DFT results

Task: estimate the PET-MAD-S 1.6 (machine-learned potential) result for Mg₂LaPd (001) (Cmcm, No. 63) (film 12.4 angstroms in thickness).
Answer: surface formation energy 1.0 J m-2

Task: estimate the DFT (r2SCAN) result for CdZn₂O₃ (010) (Cc, No. 9) (film 15.1 angstroms in thickness).
Answer: surface formation energy 1.0 J m-2

Task: estimate the DFT (LDA) result for Nb₂Co₂GaSb (110) (I4̄2d, No. 122) (film 6.1 angstroms in thickness).
Answer: WF 4.1 eV

Task: estimate the EV93 result for neutral Mn_Sc in Sc₂MnPt₉ (P4/mmm, No. 123) (24 atoms per supercell).
Answer: N(E) within ~0.4 eV of EF 0.723 states/eV per atom, spin polarization near the Fermi level 18.70 %, total spin magnetic moment of the cell 12.53 μ_B and maximum atom-resolved spin moment 3.838 μ_B

Q: What does PET-OMAD-S (machine-learned potential) give for neutral Ti_Ga (next to 1 Hf and 8 Ti) in HfTi₃Ga₂ (Pmc2₁, No. 26) (24 atoms per supercell, pure elements as reference)?
A: The formation enthalpy is 1.7 eV.

Task: estimate the optB88-vdW result for Sn_Au in body-centered cubic gold (1 in every 54 substituted).
Answer: N(E) within ~0.4 eV of EF 0.314 states/eV per atom

Q: What does DFT (LDA) give for Ti₂CrCo (110) (P4/mmm, No. 123) (film 8.4 angstroms in thickness)?
A: The total magnetic moment per atom is 0.5 Bohr magnetons per atom.

Task: estimate the SOGGA11 result for neutral Vac_Ga in NbV₂Ga₂ (P4/mbm, No. 127) (30 atoms per supercell).
Answer: N(E) within ~0.4 eV of EF 0.793 states/eV per atom

Task: estimate the hybrid DFT (HSE06) result for MoRu₂Ni₂ (110) (I4mm, No. 107) (film 3.7 angstroms in thickness).
Answer: computed band gap 0.0 eV

Q: What does hybrid DFT (HSE06) give for neutral V_Bi (3-fold site) in Au₃Bi₅Sb (P31m, No. 157) (27 atoms per supercell, pure elements as reference) (remark: doubtful: it includes the strain energy of another functional's geometry)?
A: The formation enthalpy is 0.0 eV.

Q: What does MACE-MPA-0 (machine-learned potential) give for HfTi3Mo2C4N2 (C2)?
A: The Debye temperature from elastic constants is 674.6 K.

Task: estimate the DFT (r2SCAN) result for Hf₆C₃O₂ (C2/m, No. 12).
Answer: mass density 13.05 g/cc, mean nearest-neighbor separation 2.250 Å, a-axis lattice constant 5.635 Å, length of lattice vector b 9.760 Å, c-axis length 5.595 Å and conventional-cell β 109.7 degrees

Task: estimate the r2SCAN+D4 result for an isolated sheet of In₂S₂Se (R3̄m, No. 166) (1-layer).
Answer: heat of formation -0.7 eV per atom

Task: estimate the rVV10 result for an isolated sheet of Mo₂SSe₃ (Pmc2₁, No. 26) (1-layer).
Answer: energy of cleavage 0.5 J m-2

Task: estimate the hybrid DFT (HSE06) result for Be₂CdSe₃ (Fdd2, No. 43).
Answer: computed lowest direct band-gap energy E_dir 3.399 eV

Task: estimate the DFT (PBEsol) result for Br substituting for S (next to 1 Ge) in Ag2GeS3 (Cmc21) (1 in 24).
Answer: substitutional energy 0.3 eV

Task: estimate the hybrid DFT (HSE06) result for Ga substituting for Pd (site 2 of 2) in Pd2P2O7 (C2/c) (1 in 8).
Answer: computed largest eigenvalue gap in the neighborhood of the Fermi level 1.843 eV, computed E_gap (HOMO-LUMO) 1.843 eV, total spin magnetic moment of the cell 1 μ_B and maximum atom-resolved spin moment 0.802 μ_B

Q: What does MACE-MPA-0 (machine-learned potential) give for the (110) surface of TiRuIrAl (F-43m) (6.4 Å film)?
A: The surface formation energy is 2.4 J m-2.

Q: What does DFT (PBEsol) give for LaAuN (100) (P4/nmm, No. 129) (film 9.1 angstroms in thickness)?
A: The computed band gap is 0.0 eV.

Task: estimate the r2SCAN+D3(BJ)-ATM+SOC result for Sc2Hf3N4 (P-3m1).
Answer: N(E) within ~0.2 eV of EF 0.301 states/eV per atom

Q: What does hybrid DFT (HSE06) give for N_O in BaB₂PbO₆ (R3̄, No. 148) (1 in every 24 substituted)?
A: The computed largest eigenvalue gap in the neighborhood of the Fermi level is 3.049 eV, the computed E_gap (HOMO-LUMO) is 3.049 eV, the total spin magnetic moment of the cell is 1 μ_B and the maximum atom-resolved spin moment is 0.528 μ_B.

Task: estimate the rSCAN result for the (11-20) surface of NaRhS2 (P-3m1) (7.2 Å film) (remark: doubtful: it includes the strain energy of another functional's geometry).
Answer: surface formation energy 1.1 J m-2

Q: What does hybrid DFT (HSE06) give for HfIrIn (101̄0) (P6̄2m, No. 189) (film 8.8 angstroms in thickness) (remark: doubtful: it includes the strain energy of another functional's geometry)?
A: The surface formation energy is 1.9 J m-2.

Q: What does DFT (PBEsol) give for Nb_W in WAl₅ (P6₃22, No. 182) (1 in every 6 substituted)?
A: The substitutional energy is -0.6 eV.